Simulation summary

r2SCAN gives KLa5Ti5O18 (R3, no. 146) a mass per unit volume of 5.92 g/cm3, an energy relative to competing phases of 17 meV/atom and a cohesive energy E_c of 6.81 eV/atom. r2SCAN+rVV10 predicts that RbInH4 (I41/a) has a mass per unit volume of 3.16 g/cm3, an energy relative to competing phases of 32 meV/atom and a cohesive energy E_c of 2.27 eV/atom. r2SCAN predicts that Ir4InSb12 (Im-3, no. 204) has a mass per unit volume of 9.44 g/cm3, an energy relative to competing phases of 55 meV/atom, a cohesive energy E_c of 3.95 eV/atom and a total DOS at the Fermi energy of 0.35 per eV per atom. r2SCAN+D4 predicts that Li3YBi2S6 (P-3m1, no. 164) has a mass per unit volume of 4.78 g/cm3 and an energy relative to competing phases of 0 meV/atom.